First-principles data

ZnHg2STe2 (P3m1) / GGA-PBEsol (remark: without LO-TO splitting) / highest-frequency Γ mode without LO–TO splitting: 253 cm^-1
RuFeO3 (R3c) / CHGNet 0.3.0 (machine-learned potential) (remark: doubtful: it relaxed to a cell whose proportions differ from the given one's by over 8%; without LO-TO splitting) / highest-frequency Γ mode without LO–TO splitting: 714 cm^-1
Ga4NbSe8 (C2/m) / SevenNet-0 (machine-learned potential) (remark: without LO-TO splitting) / highest-frequency Γ mode without LO–TO splitting: 266 cm^-1
TiZnGa (P6_3/mmc) / MACE-MPA-0 (machine-learned potential) (remark: without LO-TO splitting) / highest-frequency Γ mode without LO–TO splitting: 249 cm^-1
ZrN2O6F2 (P-3m1) / SevenNet-0+D3(BJ) (machine-learned potential) (remark: without LO-TO splitting) / highest-frequency Γ mode without LO–TO splitting: 1093 cm^-1
InAuS (R-3m) / PET-OMat-S (machine-learned potential) (remark: without LO-TO splitting) / highest-frequency Γ mode without LO–TO splitting: 347 cm^-1
La2Pd2O7 (Fd-3m) / GGA-PBEsol (remark: without LO-TO splitting) / highest-frequency Γ mode without LO–TO splitting: 564 cm^-1
Pb2CdCl6 (P-31m) / DFT-LDA (remark: without LO-TO splitting) / highest-frequency Γ mode without LO–TO splitting: 223 cm^-1
potassium tetrachloroplumbate(II) (C2/m) / GGA-PBEsol (remark: without LO-TO splitting) / highest-frequency Γ mode without LO–TO splitting: 220 cm^-1
Rh5Fe (P4/mmm) / PET-OMat-S (machine-learned potential) (remark: not the ground state; without LO-TO splitting) / highest-frequency Γ mode without LO–TO splitting: 256 cm^-1
Mg3STe2 (Imm2) / GGA-PBEsol (remark: without LO-TO splitting) / highest-frequency Γ mode without LO–TO splitting: 326 cm^-1
Ca4S3 (R-3m) / DFT-LDA (remark: without LO-TO splitting) / highest-frequency Γ mode without LO–TO splitting: 300 cm^-1